DFT results

PdPt3Te7Se in P1, triclinic
functional: HSE06
calculated band gap: 0.00 eV

Pb4SnTe5(1 0 0) surface in I4/mmm, tetragonal, 6.8 Å thin film
functional: HSE06
calculated band gap: 0.00 eV
experimental value: Pb0.8Sn0.2Te (alloy, Fm-3m): band gap = 0.21 eV (300 K, p-type, electrolyte contact, near-surface region, capacitance-voltage extrapolation)

SrLa2 in P-3m1, trigonal
functional: HSE12s
calculated band gap: 0.00 eV

TiVO3 in P21/m, monoclinic
functional: HSE06
calculated band gap: 0.00 eV

Mg2Ga(0001) surface in P63/mmc, hexagonal, 7.2 Å thin film
functional: PBEsol
calculated band gap: 0.00 eV

NbSe2I2 in C2/m
functional: HSE12
calculated band gap: 2.11 eV

Sr2Sn2Bi(1 1 0) surface in Cmmm, orthorhombic, 13.1 Å thin film
functional: HISS
calculated band gap: 0.00 eV

PtCo2NiIrAl5 in Cm, monoclinic
functional: r2SCAN
calculated band gap: 0.00 eV

Ra2Sn in Fm-3m, cubic
functional: HSE06
calculated band gap: 0.22 eV

BaSr3O8 in Pmm2
functional: DD-RSH-CAM
calculated band gap: 6.69 eV

LaFeSi2 in Cmcm, orthorhombic
functional: HSE06
calculated band gap: 0.00 eV

Ag2Cu5 in R-3m, (11-20) surface, 5.3 Å film
functional: LDA
calculated band gap: 0.00 eV

Hf2PdH2(1 0 1) surface in I4/mmm, tetragonal, 6.1 Å thin film
functional: HSE06
calculated band gap: 0.00 eV

TiTaB3(0 0 1) surface in Cmcm, orthorhombic, 9.2 Å thin film
functional: HSE06
calculated band gap: 0.00 eV

InGa3Se3S in Pm, sheet, 2 layers
functional: GW (G0W0 from PBEsol)
calculated band gap: 2.63 eV

Ti3SnC(1 0 0) surface in P4/mbm, tetragonal, 11.8 Å thin film
functional: HSE06
calculated band gap: 0.00 eV